Calculated properties

## hydroxylated monoclinic HfO2(-111), with 2.3 terminal OH and 2.3 bridging OH per nm², band of the C-C stretch of CH3 bonded to C (mixed with the rock of CH3 bonded to C; the lower in wavenumber of 2 such; one mode per cell) at the reacting site after the step OH* + EtSH → SEt* + H2O, 1.3 nm² cell
PBEsol results
remark: such values missed their lab check in r2SCAN+rVV10; the product may have lower forms
harmonic wavenumber: 955 cm-1

## elementary step NH3* → NH2* + H* on (CH3)3CN-covered Mo(321) with 3.0 preadsorbed (CH3)3CN per nm², slab cell with a surface area of 1.67 nm²
optB88-vdW//rev-vdW-DF2 results
remark: the same calculation in rev-vdW-DF2 missed its lab check on clean surfaces' barriers; the layer has a lower arrangement that the search missed; counts from the reactant's rearranged layer; the top may be too high, as its layer is in a higher form than the reactant's; the search may have missed a lower arrangement of the layer; any barrier to entering the layer is left out
saddle-point energy with respect to the gaseous reactant: -0.21 eV

## non-crystalline In-Zn oxide of metal composition In:Zn = 1:5, nearest metal to an H on metal at an O vacancy holding two H (charge 0)
LAK ΔSCF on r²SCAN geometries results
remark: not checked against measurements; a learned potential made the glass
ΔEB(Zn 2p) relative to the Zn average in the defect-free film (mean of 10 sites where the atom is Zn): 0.22 eV
min. ΔBE(Zn 2p) (10 Zn sites, vs. mean Zn BE of the defect-free film): -0.25 eV
Zn 2p core-level binding energy shift relative to the Zn average in the defect-free film (maximum over 10 sites where the atom is Zn): 0.96 eV
1σ spread of the Zn 2p core-level binding-energy shift over 10 sites where that atom is Zn: 0.36 eV

## low-density non-crystalline InGaZnO4 (mass density 4.75 g/cm³), O atom (neighbours Ga at 1.81 Å (which has 4 O), In at 2.12 Å (6 O), In at 2.15 Å (6 O); 1.58 Å from the defect) at an O vacancy (charge +2; the missing O was bonded to 3 In and 1 Ga; nearest metals In at 2.0 Å, Ga at 2.2 Å, In at 2.4 Å, In at 2.8 Å and Zn at 3.5 Å), smeared by 1 eV, energy axis anchored to the peak position measured for ZnO
r²SCAN with half a core hole results
remark: not checked against measurements; a learned potential made the glass
σ_peak (O K-edge absorption, 1st of 2 peaks): 0.96 Mb
O K-edge XANES peak height (absolute cross section, 2nd of 2 peaks): 0.80 Mb

## gaseous HfI(NMe2), name: (dimethylamido)iodohafnium
G0W0@ωB97X-D3(BJ)//ωB97X-D3(BJ) results
remark: not checked against measurements
binding energy of occupied level 7, counted from the highest, with levels of like energy grouped: 14.4 eV
binding energy of occupied level 8, counted from the highest, with levels of like energy grouped: 15.6 eV
binding energy of occupied level 9, counted from the highest, with levels of like energy grouped: 16.2 eV
binding energy of occupied level 10, counted from the highest, with levels of like energy grouped: 20.4 eV
binding energy of occupied level 11, counted from the highest, with levels of like energy grouped: 20.4 eV
binding energy of occupied level 12, counted from the highest, with levels of like energy grouped: 23.4 eV

## stack of two oppositely oriented CdCl2 monolayers in the AbC CbA arrangement, anion positions in capital letters, lowest atomic plane first
optB86b-vdW results
remark: not checked against measurements
energy measured from that of the AbC AcB stacking sequence: 63.82 meV per unit cell
interlayer gap Δz between the interfacial atomic planes: 3.591 Å

## calcium fluoride (Fm-3m), complex formed by an yttrium dopant on a calcium site and a hydrogen interstitial, charge 0, C4v symmetry, local vibrational mode: the 2nd highest of 3, 2-fold degenerate
HSE06 at r²SCAN's lattice results
harmonic wavenumber: 1013 cm-1

## 3C-SiC (F-43m), Mn on Si's site, 3C polytype, charge 0, spin 3/2, about Cs symmetry, nucleus: C with 3 Si at 1.87 to 1.89 Å and 1 Mn at 1.97 Å, 1.97 Å from the atom with the most spin, mean of 2 alike
r²SCAN on HSE06 geometries results
remark: in a test radical the isotropic part was over 25% off the all-electron value
¹³C Fermi contact term a: -16.8 MHz
dipolar part of the ¹³C hyperfine interaction, (A∥ − A_iso)/2: -3.11 MHz

## Si2N2O, recoiling O atom, sinoite structure, axes c < b < a, bonded to 2 Si, 200-atom cell at 0 K, kicked about 3° off [001], 79° from pointing at a bonded neighbour, on a line that passes 0.2 Å from the O atom 4.8 Å ahead, one trajectory after a recoil of 17.2 eV
r²SCAN molecular dynamics results
remark: may be off, as a trajectory didn't conserve energy well
kinetic energy of the primary knock-on atom at 28 fs: 3.01 eV
kinetic energy of the primary knock-on atom at 41.03 fs: 2.42 eV
kinetic energy of the primary knock-on atom at 63.31 fs: 0.05 eV
kinetic energy of the primary knock-on atom at 93.11 fs: 0.08 eV
kinetic energy of the primary knock-on atom at 140.43 fs: 0.18 eV
kinetic energy of the primary knock-on atom at 210.65 fs: 0.35 eV

## amorphous indium gallium zinc oxide with an atomic ratio of In:Ga:Zn = 3:2:1, In atom (bonded to 5 O; 3.54 Å from the defect) at interstitial H (charge -1; as H on metal; nearest metals Ga at 1.7 Å, Zn at 1.7 Å, Ga at 2.4 Å, In at 2.9 Å and In at 2.9 Å)
r2SCAN results
remark: such values missed their lab check, which had only other elements; a learned potential made the glass; usually not the lowest form at this charge
¹¹⁵In quadrupolar coupling constant C_Q: 267 MHz
electric field gradient asymmetry parameter: 0.85

## gaseous Cr(CO)5, name: pentacarbonylchromium
binary-encounter-Bethe (BEB) theory on G0W0 levels//ωB97X-D3(BJ) results
remark: not checked against measurements
total ionisation cross section σ_ion for 8 eV electrons: 0.00491 Å²
total ionisation cross section σ_ion for 10 eV electrons: 0.586 Å²
total ionisation cross section σ_ion for 12 eV electrons: 1.17 Å²
total ionisation cross section σ_ion for 15 eV electrons: 2.03 Å²
total ionisation cross section σ_ion for 20 eV electrons: 5.24 Å²
total ionisation cross section σ_ion for 30 eV electrons: 11.2 Å²

## α-Al2O3(0001) (initially bare) after replacement of 5.1 O/nm² with 2 Br per O, removal of one surface atom as AlBr3(g), 1.37 nm² slab cell
HSE06//r²SCAN+rVV10 results
remark: not checked against measurements; a rebuilt layer, which a real surface needn't reach; an upper bound
minimum removal energy over the sites sampled, any ligands coming from the surface: 0.31 eV